Computed values

As measured, ZrO2 (tetragonal, P42/nmc) has a smallest direct gap of 5.87 eV (film, nanostructure, 5 nm layers in Al2O3 nanolaminate, Al2O3 absorption subtracted, optical transmission and reflection). We ran GW (G0W0 from PBE) on t-ZrO2 and found that its calculated direct gap Eg,dir is 5.645 eV.